{"compound": "Bi2SbTe3", "space_group": "P-3m1", "method": "r2SCAN+rVV10", "intensity reflection coefficient at 450 nm [%]": 75, "intensity reflection coefficient at 550 nm [%]": 72, "intensity reflection coefficient at 633 nm [%]": 70, "intensity reflection coefficient at 650 nm [%]": 69}
{"compound": "Mg5Pt4Sn", "space_group": "#123", "method": "DFT (r2SCAN)", "L* value": 88, "CIELAB a*": -1, "CIE b*": 5, "chroma (C*_ab)": 5}
{"compound": "GeLa2Se", "space_group": "#123", "method": "r2SCAN+rVV10", "germanium 4p band centre (filled states only, Fermi level at zero) [eV]": -1.17, "number of electrons in occupied 4p states per Se atom": 4.5, "selenium 4p band centre (filled states only, Fermi level at zero) [eV]": -3.80}
{"compound": "Pt4Si4Ti3", "space_group": "#71", "method": "DFT (r2SCAN)", "single-crystal elastic constant C11 [GPa]": 281, "single-crystal elastic constant C12 [GPa]": 128, "single-crystal elastic constant C13 [GPa]": 147, "single-crystal elastic constant C22 [GPa]": 332, "single-crystal elastic constant C23 [GPa]": 130, "single-crystal elastic constant C33 [GPa]": 321}
{"compound": "TiYZn4", "space_group": "#216", "method": "DFT (r2SCAN)", "volume per atom [A^3/atom]": 17.0}
{"compound": "CaLaPdSi2", "space_group": "#12", "method": "DFT (r2SCAN)", "bare Drude plasma energy [eV]": 2.67, "minimum principal-axis bare plasma energy ħω_p,min [eV]": 2.07, "energy of the lowest plasmon mode [eV]": 13.34, "solar absorptivity of the opaque material [%]": 52, "visible light transmittance of a 10 nm film [%]": 35, "spectral width of the indefinite-permittivity range [eV]": 0.00}
{"compound": "Bi2FePdTi2", "space_group": "#122", "method": "DFT (r2SCAN)", "in-plane (ab) hole effective mass [mₑ]": 0.66, "m_h* (∥ c) [mₑ]": 19}
{"compound": "Y3Zn8Ga3", "space_group": "Immm", "method": "DFT (r2SCAN)", "plasma frequency [eV]": 4.27, "root-mean-square Fermi velocity [×10⁵ m/s]": 6.03, "ρ_0λ product [×10⁻¹⁶ Ω m²]": 17.2, "ω_p,min [eV]": 3.32, "Drude plasma energy (maximum over directions) [eV]": 4.71, "electrical resistivity times electron mean free path (ρ·λ) for transport along the best axis [×10⁻¹⁶ Ω m²]": 14.3}
{"compound": "HfZrC2", "space_group": "R-3m", "method": "hybrid DFT (HSE06)", "calculated E_g [eV]": 0.00}
{"compound": "F6MoV", "space_group": "#225", "method": "r2SCAN+U", "electron effective mass m* [mₑ]": 4.10}
{"compound": "C14H8CdN4O4", "space_group": "P21/c", "method": "hybrid DFT (HSE06)", "calculated E_g [eV]": 4.40}
{"compound": "BaO5SiZr", "space_group": "#15", "method": "DFT (r2SCAN)", "electron m* at 2° relative to the c axis [mₑ]": 0.91, "effective electron mass at 2° to the a* axis [mₑ]": 1.8, "b-axis electron effective mass [mₑ]": 2.3}
{"compound": "Bi2Fr2Pd", "space_group": "#63", "method": "r2SCAN+rVV10", "E above hull [meV/atom]": 0.0, "ρ_calc [g/cm³]": 7.74, "formation energy per atom including spin-orbit coupling [eV per atom]": -0.465}
{"compound": "Ga6YZn6", "space_group": "#71", "method": "DFT (r2SCAN)", "spectral width of the indefinite-permittivity range [eV]": 0.00, "average imaginary part of the interband relative permittivity (800–2500 nm)": 92}
{"compound": "CrRuTaV", "space_group": "#99", "method": "DFT (r2SCAN)", "G-modulus [GPa]": 108, "modulus of elasticity [GPa]": 285, "Poisson's ratio (μ)": 0.31, "ρ_calc [g/cm³]": 11.4, "bulk modulus B [GPa]": 254, "Ranganathan–Ostoja-Starzewski anisotropy index": 0.61}
{"compound": "zinc-blende gallium bismuthide", "space_group": "#216", "method": "r2SCAN+rVV10", "bismuth 6p band centre (filled states only, Fermi level at zero) [eV]": -2.98}
{"compound": "orthorhombic cesium sulfate", "method": "DFT (r2SCAN)", "single-crystal elastic constant C44 [GPa]": 13.6, "single-crystal elastic constant C55 [GPa]": 13.6, "single-crystal elastic constant C66 [GPa]": 13.7}
{"compound": "Cu9La2Y", "space_group": "#166", "method": "DFT (r2SCAN)", "σ_abs/V for a small spherical nanoparticle in water at λ = 400–700 nm [μm²/μm³]": 20, "σ_abs/V for a small spherical nanoparticle in water at λ = 700–1350 nm [μm²/μm³]": 3.9}
{"compound": "Ge2N2O", "space_group": "#36", "method": "DFT (r2SCAN)", "number of electrons in occupied 4s states per Ge atom": 0.7, "occupied Ge 4s band center relative to the valence band maximum [eV]": -9.48, "number of electrons in occupied 4p states per Ge atom": 1.1, "occupied Ge 4p band center relative to the valence band maximum [eV]": -4.40, "number of electrons in occupied 2p states per O atom": 5.0, "occupied O 2p band center relative to the valence band maximum [eV]": -2.79}
{"compound": "CaMn3Br8", "space_group": "R-3m", "method": "r2SCAN+U+rVV10", "MFA critical temperature T_c [K]": 10, "Θ_CW [K]": 4.6}
{"compound": "BaLaPd4", "space_group": "#216", "method": "DFT (r2SCAN)", "ε″ (interband, 0.5 eV)": 21, "ε″ (interband, 0.75 eV)": 15, "ε″ (interband, 1 eV)": 30, "ε″ (interband, 1.25 eV)": 35, "ε″ (interband, 1.5 eV)": 20, "ε″ (interband, 2 eV)": 18}
{"compound": "Br6GdTl3", "space_group": "#5", "method": "r2SCAN+rVV10", "avg. Bader vol. (Tl) [Å^3]": 32.8, "avg. Bader vol. (Gd) [Å^3]": 17.1, "avg. Bader vol. (Br) [Å^3]": 40.4}
{"compound": "ZnRhF6", "space_group": "P-31c", "method": "DFT (r2SCAN)", "rate of change of the band gap with pressure [meV/GPa]": -7.2, "calculated slope of E_g versus the natural logarithm of volume [eV]": 0.34, "calculated slope of the minimum direct gap vs. ln(V/V_0) [eV]": 0.66, "normalized volume derivative of the magnetic moment, (V/M)(dM/dV)": 0.07, "bulk modulus B [GPa]": 47.4}
{"compound": "Heusler Au2GdIn", "method": "DFT (r2SCAN)", "largest magnetic moment from the spin density integrated over an atomic sphere [Bohr magnetons]": 7.08}
{"compound": "B4Co3Mn", "space_group": "#6", "method": "DFT (r2SCAN)", "single-crystal elastic constant C44 [GPa]": 180, "single-crystal elastic constant C55 [GPa]": 135, "single-crystal elastic constant C66 [GPa]": 194, "single-crystal elastic constant C15 [GPa]": 8.2, "single-crystal elastic constant C25 [GPa]": 9.8, "single-crystal elastic constant C35 [GPa]": 7.3}
{"compound": "Hf2KTe4", "space_group": "#12", "method": "r2SCAN+rVV10", "mean Bader charge on potassium atoms [e]": 0.80, "mean Bader charge on hafnium atoms [e]": 1.76, "mean Bader charge on tellurium atoms [e]": -1.08}
{"compound": "Cl6CsIMn", "space_group": "#5", "method": "r2SCAN+U+rVV10", "hole effective mass along a [mₑ]": 1.1, "m_h* (∥ b) [mₑ]": 14, "effective hole mass along the ab-plane normal [mₑ]": 39}
{"compound": "BeO4Zn3", "space_group": "#121", "method": "DFT (r2SCAN)", "number of electrons in occupied 3d states per Zn atom": 9.9, "occupied Zn 3d band center relative to the valence band maximum [eV]": -4.53, "number of electrons in occupied 2p states per O atom": 5.3, "occupied O 2p band center relative to the valence band maximum [eV]": -2.96}
{"compound": "CoPd3", "space_group": "#123", "method": "DFT (r2SCAN)", "Co–Pd nearest-neighbor distance [angstrom]": 2.61, "d_NN(Pd–Pd) [angstrom]": 2.71}
{"compound": "Au4ScZn6", "space_group": "#187", "method": "DFT (r2SCAN)", "heat of formation [eV per atom]": -0.30}
{"compound": "CdHgS2", "space_group": "#115", "method": "r2SCAN+rVV10", "G-modulus [GPa]": 14.4, "modulus of elasticity [GPa]": 40.1, "Poisson's ratio (μ)": 0.39, "ρ_calc [g/cm³]": 6.19, "bulk modulus B [GPa]": 62.4, "Ranganathan–Ostoja-Starzewski anisotropy index": 1.5}
{"compound": "FeSn3Y", "space_group": "#38", "method": "DFT (r2SCAN)", "D(E_F) [per eV per atom]": 0.43}